Computed values

CoIr3 in I4/mmm / PBEsol / volume per atom 13.2 Å3/atom
CrAlF6 in P4/mmm, spins parallel / PBEsol / volume per atom 12.7 Å3/atom